First-principles data

AlN3Y2 (#71), biaxially strained by +1.6% in the (010) plane by r²SCAN => volume 13.0 Å³ per atom
CoGeTi (#189), biaxially strained by +2.4% in the (0001) plane by PET-OMat-S (machine-learned potential) => volume 14.0 Å³ per atom
stannite CdCu2SiTe4 (#121) by LDA => volume 27.0 Å³ per atom
Ag5Sn (#189), biaxially strained by -2% in the (0001) plane by GGA-PBEsol => volume 17.2 Å³ per atom